{"compound": "antipolar orthorhombic Pbca HfO2", "system": "clamped to the polar phase's (111) plane at +1% biaxial strain, in its own lowest orientation", "method": "r²SCAN+rVV10", "remark": "not checked against measurements", "energy relative to the polar orthorhombic Pca2_1 film [meV per formula unit]": -14.5}
{"compound": "B2 PdIn", "system": "r2SCAN structure", "method": "LAK + Boltzmann transport with a constant relaxation time", "remark": "the same calculation in r2SCAN missed its lab check on Hall coefficients for a constant mean free path", "normal Hall coefficient at 295 K (low field, negative for n-type conduction) [×10⁻¹⁰ m³/C]": 0.496}
{"compound": "H-passivated Si(110) with a single H bonded to every outermost Si atom", "system": "reaction Si-H* + SiCl4 → Si-Cl* + SiHCl3, 1.25 nm² cell", "method": "ωB97M-V//r²SCAN+rVV10", "remark": "not checked against measurements", "ΔE, separated reactants → adsorbed products [eV]": -0.43, "net reaction energy with reactants and products at infinite separation [eV]": -0.08, "gaseous product desorption energy [eV]": 0.35}
{"compound": "amorphous In-Ga-Zn-O (In:Ga:Zn = 1:3:6)", "system": "Ga atom (bonded to 4 O at 1.83 to 1.91 Å), defect-free, quenched sample 1", "method": "r²SCAN", "remark": "such values missed their lab check; a learned potential made the glass", "⁷¹Ga quadrupolar coupling constant C_Q [MHz]": 21.2, "EFG asymmetry parameter η": 0.57}
{"compound": "titanium disilicide", "space_group": "Fddd", "system": "germanium atoms randomly occupying silicon lattice sites, 2.9 per 100 lattice sites, or 4% of the Si sites", "method": "GGA-PBEsol", "root-mean-square displacement of atoms from their ideal lattice positions [Å]": 0.02, "largest principal strain against the perfect crystal at equal volume (in any cell, uncertain by up to 2 points) [%]": 0.2}
{"compound": "gaseous SiMe(NEt2)⁺", "system": "doublet, cation of: (diethylamido)(methyl)silicon", "method": "ωB97X-D3(BJ)", "Hirshfeld charge of the silicon atom [e]": 0.59, "methyl ligand charge (Hirshfeld) [e]": 0.11, "sum of Hirshfeld atomic charges over the diethylamido ligand [e]": 0.29, "Hirshfeld Nα − Nβ for the Si atom": 0.73, "Hirshfeld spin population on CH₃": 0.17, "Hirshfeld spin population on the NEt2 ligand": 0.11}
{"compound": "amorphous In-Ga-Zn-O (In:Ga:Zn = 2:1:2)", "system": "O atom (bonded to 3 In; 3.08 Å from the defect) at an O vacancy holding one H (charge -1; as H on metal; the missing O was bonded to 3 In and 1 Ga; nearest metals Ga at 1.6 Å, In at 2.2 Å, In at 2.4 Å, In at 2.5 Å and Ga at 3.4 Å)", "method": "r²SCAN", "remark": "not checked against measurements; a learned potential made the glass; it may ionize in a larger cell; metals trap two of the electrons, and in HSE06 such forms are almost never as stable as charge +1; includes a lasting rearrangement of the glass; without the cell's charged background, about 0.2 eV higher per unit of positive charge; with the core hole its sign may differ", "initial-state ΔBE(O 1s) vs. the O mean in the defect-free film [eV]": -0.15, "ΔEB(O 1s, initial state) with respect to the same site in the defect-free cell [eV]": -0.08}
{"compound": "germanium", "system": "phosphorus at an interstitial site, charge +1", "method": "HSE", "remark": "from a small supercell, whose images affect the defect strongly", "interatomic distance r(P–Ge) to the 6th closest Ge atom [Å]": 3.17, "P–Ge stretching force constant for the 6th nearest Ge atom [eV/Å²]": 0.4}
{"compound": "splitting of PtBr2(CO)⁺ in vacuum into neutral PtBr2 and the CO cation", "method": "ωB97M-V//ωB97X-D3(BJ)", "remark": "not checked against measurements", "E_diss at 0 K [eV]": 6.26}
{"compound": "gas-phase reaction InMe2(NHMe) → InMe2 + NHMe", "method": "PBE0-D3(BJ)", "d_reactant(In-N), leaving ligand [Å]": 2.027, "total Mayer-Wiberg bond order to the leaving ligand": 0.96, "relaxed force constant of the dissociating bond [N/m]": 281, "Bader fragment charge of the leaving ligand before dissociation [e]": -0.57, "De to unrelaxed fragments [kJ/mol]": 297}
{"compound": "clean Al(111)", "system": "etch step CCl4(g) → CCl3 (near the surface, with no covalent bond to it) + Cl (on 1 Al) (CCl4 breaking its C-Cl bond), 1.10 nm² cell", "method": "rev-vdW-DF2//r²SCAN+rVV10", "remark": "not checked against measurements; the path was followed in a higher electronic state", "reaction barrier with respect to the adsorbed reactant [eV]": 0.03, "energy of the TS referenced to the separated reactants [eV]": -0.34, "Eb,rev [eV]": 0.62, "overall barrier height, max(Ej − Ei) for state j after state i [eV]": 0.03}
{"compound": "Al2O3 in non-crystalline form", "system": "one He atom, at one cell's lowest site, centred 2.52 Å from the nearest atom of the undisturbed glass, closest contact He to Al 2.58 Å", "method": "PBE0-D3(BJ) on r²SCAN+rVV10 geometries", "remark": "not checked against measurements; a learned potential made the glass", "gas insertion energy E_ins (w.r.t. the free gas, negative for binding) [eV]": 0.08}